TiPd2Au6 [C2/m] / r2SCAN meta-GGA / average interband ε₂ between 800 and 2500 nm 39
rhombohedral Ir1 Pt1 Te6 [R-3] / r2SCAN+rVV10 / average interband ε₂ between 800 and 2500 nm 35
Sr2AlSn3 [Cm] / r2SCAN meta-GGA / average interband ε₂ between 800 and 2500 nm 34
orthorhombic Ir1 Sn4 Y2 [Amm2] / r2SCAN meta-GGA / average interband ε₂ between 800 and 2500 nm 28
LaSnTe [I4/mmm] / r2SCAN+rVV10 / average interband ε₂ between 800 and 2500 nm 11
rhombohedral Si1 Ta2 V3 [R-3m] / r2SCAN meta-GGA / average interband ε₂ between 800 and 2500 nm 51
Chevrel-phase PrMo₆S₈ / r2SCAN meta-GGA / average interband ε₂ between 800 and 2500 nm 3.1
hexagonal In1 N2 Sn1 Y4 [P-6m2] / r2SCAN meta-GGA / average interband ε₂ between 800 and 2500 nm 26
trigonal Ba3 Cu4 P4 [P-3m1] / r2SCAN meta-GGA / average interband ε₂ between 800 and 2500 nm 11
Mg2Pd8Si [Immm] / r2SCAN meta-GGA / average interband ε₂ between 800 and 2500 nm 37
orthorhombic Ge3 Nb10 Sn3 [Fmm2] / r2SCAN meta-GGA / average interband ε₂ between 800 and 2500 nm 42
Hf2AlC [R-3m] / r2SCAN meta-GGA / average interband ε₂ between 800 and 2500 nm 22
hexagonal Ge1 Rh1 Sc1 [P-62m] / r2SCAN meta-GGA / average interband ε₂ between 800 and 2500 nm 24
monoclinic O2 S2 Sb3 [C2/m] / r2SCAN+rVV10 / average interband ε₂ between 800 and 2500 nm 4.3
trigonal Cu4 Ga1 Pd7 [P-3m1] / r2SCAN meta-GGA / average interband ε₂ between 800 and 2500 nm 38
orthorhombic In6 Sr1 Y5 [Immm] / r2SCAN meta-GGA / average interband ε₂ between 800 and 2500 nm 28